r2SCAN on HSE06 geometries run on zinc-blende SiGe, cobalt incorporated on the silicon sublattice, an ordered alloy, charge 0, spin 1/2, about C3v symmetry, nucleus: Si with 4 Ge at 2.40 to 2.41 Å, 3.89 Å from the atom with the most spin, mean of 6 alike (remark: may be spin-contaminated) finished: N↑ − N↓ in the atom's Voronoi cell = -0.016 electrons
PBEsol on HSE06 geometries run on C-type yttrium oxide, calcium incorporated on the yttrium sublattice adjacent to fluorine incorporated on the oxygen sublattice, charge +1, spin 1/2, on the Y site with 6 O at a mean 2.28 Å, about C1 symmetry, nucleus: F with 3 Y at 2.34 to 2.47 Å and 1 Ca at 2.43 Å, part of the defect, 3.65 Å from the atom with the most spin finished: N↑ − N↓ in the atom's Voronoi cell = 0.000 electrons
DFT-HSE06 run on alpha-quartz silica, carbon incorporated on the oxygen sublattice adjacent to copper at an interstitial site, charge +2, spin 1/2, about C1 symmetry, nucleus: Cu with 2 O at 1.86 to 1.89 Å and 1 C at 2.11 Å, part of the defect, 2.11 Å from the atom with the most spin (remark: may be spin-contaminated) finished: N↑ − N↓ in the atom's Voronoi cell = -0.429 electrons, spin-up minus spin-down s occupation in the atom's PAW sphere = 0.003 electrons, p contribution to the site's PAW-sphere spin magnetisation = 0.015 electrons, integrated d spin density inside the atomic PAW sphere = -0.493 electrons
DFT-HSE06 run on 4H-silicon carbide, titanium incorporated on the silicon sublattice adjacent to nitrogen at an interstitial site, 4H polytype, charge 0, spin 1/2, on the quasi-cubic site of Si, about Cs symmetry, nucleus: Si with 4 C at 1.85 to 1.89 Å, 2.65 Å from the atom with the most spin, mean of 2 alike finished: N↑ − N↓ in the atom's Voronoi cell = 0.062 electrons, spin-up minus spin-down s occupation in the atom's PAW sphere = 0.011 electrons, p contribution to the site's PAW-sphere spin magnetisation = 0.040 electrons, integrated d spin density inside the atomic PAW sphere = 0.008 electrons